Calculated properties

When tetragonal Cs₂RbI₃ (I4/mmm) (uniaxial [001] strain of -1.5%) is calculated with DFT-PBEsol, the energy difference ΔE with respect to the unstrained lattice is 1.054 meV per atom and the σ (uniaxial, tension positive) is -0.423 GPa.